According to r²SCAN, a Zr vacancy in m-ZrO2 (total magnetic moment 1 μB for q = -1 and 0 μB for q = -2, metastable configuration at q = -1) (remark: one charge is never the lowest (negative U)) has an offset ΔQ of the potential energy curve minima for charge states -1 and -2 of 3.57 amu^½ Å and a largest shift in atomic position between the relaxed -1 and -2 charge states of 0.41 Å.
According to HSE06, a near-interface carbon interstitial in SiO2/4H-SiC(1-100) (in a-SiO2, 5.7 Å from interface 1, bonded to 1 O + 1 Si for q = +2 and 1 O + 2 Si for q = -2) (remark: one site in one model; includes a wider rearrangement of the stack; this method missed its lab check; includes rebonding) has a total mass-weighted displacement, +2/0 of 21.4 amu^½ Å.
According to DD-r²SCAN, Mn replacing Hf in monoclinic HfO2 (total spin moment of 5 μB in the +2 charge state and 4 μB in the +1 charge state) (remark: the spin is unsure) has an offset ΔQ of the potential energy curve minima for charge states +2 and +1 of 3.38 amu^½ Å and a largest shift in atomic position between the relaxed +2 and +1 charge states of 0.17 Å.
At the r²SCAN level, a vacancy of Si in Si2N2O (space group Cmc21) (net spin 0 μB at charge 0 and 1 μB at charge -1, in a metastable form at charge 0) (remark: a lower electronic state was found; one charge is never the lowest (negative U)) shows an offset ΔQ of the potential energy curve minima for charge states 0 and -1 of 1.90 amu^½ Å and a largest shift in atomic position between the relaxed 0 and -1 charge states of 0.16 Å.